formula; symmetry; functional; remark; result
InPd9Y2; P4/mmm, no. 123; r2SCAN; metallic, and in good metals electrons carry most of the heat; "bulk over shear modulus 2.85; longitudinal sound speed 4.52 km/s; transverse sound speed 2.21 km/s; mean sound speed 2.48 km/s; Debye temperature 289 K; minimum lattice thermal conductivity 0.76 W/(m K)"
InRh4Sc2Zn; R-3m, no. 166; r2SCAN; -; "permittivity at 633 nm (ε1) -6.0; permittivity at 633 nm (ε2) 14"
Th3P4-type La3Se4; -; r2SCAN+rVV10; -; states at the Fermi level 0.94 per eV per atom
SrCaAg2Sb2; P-3m1; r2SCAN+rVV10; -; "mean Bader basin volume (Sr) 20.2 Å³; mean Bader basin volume (Ca) 14.6 Å³; mean Bader basin volume (Ag) 25.1 Å³; mean Bader basin volume (Sb) 37.2 Å³"